Simulation summary

r2SCAN gives cubic Cu4AgSb (F-43m, cubic) a unscreened plasma energy of free electrons of 4.41 eV, a lowest plasmon of 14.08 eV, a plasmonic quality −ε1/ε2 at 633 nm of 0.89, a sunlight absorbed by an opaque piece of 31 %, a daylight through a 10 nm film of 24 % and a mean interband ε2 from 800 to 2500 nm of 62.
r2SCAN predicts that rhombohedral BaIrPd2Ga4 (R-3m, rhombohedral) has a unscreened plasma energy of free electrons of 4.50 eV, a least unscreened plasma energy over polarisations of 2.41 eV, a lowest plasmon of 12.49 eV, a plasmonic quality −ε1/ε2 at 633 nm of 0.12, a sunlight absorbed by an opaque piece of 46 % and a daylight through a 10 nm film of 36 %.
r2SCAN predicts that tetragonal CaHfZn2 (P4/mmm, tetragonal) has a unscreened plasma energy of free electrons of 3.94 eV, a least unscreened plasma energy over polarisations of 2.41 eV, a lowest plasmon of 13.36 eV, a sunlight absorbed by an opaque piece of 45 %, a daylight through a 10 nm film of 24 % and a width of hyperbolic range of 0.09 eV.
r2SCAN gives hexagonal RuZn2Si (P63/mmc, hexagonal) a unscreened plasma energy of free electrons of 5.38 eV, a least unscreened plasma energy over polarisations of 3.45 eV, a lowest plasmon of 17.81 eV, a sunlight absorbed by an opaque piece of 50 %, a daylight through a 10 nm film of 28 % and a width of hyperbolic range of 0.00 eV.
r2SCAN gives hexagonal SrNi9P5 (P63/mmc, hexagonal) a unscreened plasma energy of free electrons of 2.44 eV, a least unscreened plasma energy over polarisations of 1.71 eV, a lowest plasmon of 19.68 eV, a sunlight absorbed by an opaque piece of 48 %, a daylight through a 10 nm film of 26 % and a width of hyperbolic range of 0.00 eV.
r2SCAN+rVV10 predicts that orthorhombic Y9C4OI8 (Pmmn, orthorhombic) has a unscreened plasma energy of free electrons of 1.24 eV, a least unscreened plasma energy over polarisations of 0.16 eV, a lowest plasmon of 16.19 eV, an interband onset of 0.69 eV, a sunlight absorbed by an opaque piece of 78 % and a daylight through a 10 nm film of 70 %.
r2SCAN predicts that orthorhombic Pd6Cu5As (Immm, orthorhombic) has a unscreened plasma energy of free electrons of 4.64 eV, a least unscreened plasma energy over polarisations of 4.15 eV, a plasmonic quality −ε1/ε2 at 633 nm of 0.44, a sunlight absorbed by an opaque piece of 36 %, a daylight through a 10 nm film of 27 % and a width of hyperbolic range of 0.00 eV.
r2SCAN gives hexagonal V3SiC2 (P63/mmc, hexagonal) a unscreened plasma energy of free electrons of 4.26 eV, a least unscreened plasma energy over polarisations of 2.72 eV, a lowest plasmon of 13.64 eV, a sunlight absorbed by an opaque piece of 44 %, a daylight through a 10 nm film of 36 % and a width of hyperbolic range of 0.00 eV.